Computed values

r2SCAN predicts that Rb2H4ZnCdO2I6 (P1) (remark: doubtful: it includes the strain energy of another functional's geometry) has a mixing energy relative to RbH$_{2}$CdOI$_{3}$ and RbH$_{2}$ZnOI$_{3}$ in the Cc structure of -0.955 meV/atom.